Compound  Space group  System  Theory  Remark  E_surf [J/m²]
CsPI₃  No. 14  (122̄)-oriented surface  r²SCAN+rVV10  perhaps lowered by a distortion  0.16